Simulation summary

formula, space group, case, method, electron-phonon coupling constant λ, electrons' mean free path at 300 K [nm]
CaScGe2, Amm2, on the lattice of YScGe2, r2SCAN meta-GGA, 0.509, 4.322